DFT results

When the elementary step MoO* → Mo* + O* on the Si-terminated Mo₃Si(110) surface bearing 14.8 pre-adsorbed Si per nm² (surface cell area 1.35 nm²) is calculated with harmonic transition-state theory on rev-vdW-DF2 (remark: this method missed its lab check on clean surfaces' barriers; the surface itself rearranges; the layer has a lower arrangement that the search missed; the barrier may be too high, as the path starts above the reactants' lowest state; the saddle has no imaginary mode on a rigid slab; a lower path, on which other bonds change too, may exist), the log10(k_rev/s⁻¹) at 300 °C, per site at unit coverages is 1.2. When the reaction of adsorbed CH₃OH with adsorbed O to give adsorbed CH₃O and adsorbed OH on Mo(110) pre-covered with 10.7 O atoms per nm² (surface cell area 1.12 nm²) is calculated with harmonic transition-state theory on optB88-vdW//rev-vdW-DF2 (remark: the same calculation in rev-vdW-DF2 missed its lab check on clean surfaces' barriers; the layer rearranges into a lower form than its reference; the layer has a lower arrangement that the search missed; the layer rearranges into a higher form than its reference, and a lower one may exist), the log10(k_rev/s⁻¹) at 300 °C, per site at unit coverages is 1.7. When the reaction Ru(cymene)(tmm)* → Ru(cyclo[C(CH(CH3)2)CHCHC(CH2)CHCH])(tmm)* + H* on Ru(0001) (cymene: p-cymene, tmm: trimethylenemethane) is calculated with harmonic transition-state theory on rev-vdW-DF2 (remark: this method missed its lab check on barriers; an adsorbate's ring lies on the surface, and has nearly left its metal), the log10(k_rev/s⁻¹) at 300 °C, per site at unit coverages is -18.9.